Calculated properties

| compound | case | method | remark | relative energy vs. 0.5 rutile TiO2 + 0.5 rutile SnO2 [meV per formula unit] |
|---|---|---|---|---|
| (101)-oriented TiO2/SnO2 superlattice in the rutile structure | 1/1 cation-layer stacking, stress-free | DFT-LDA | not checked against measurements | 132.9 |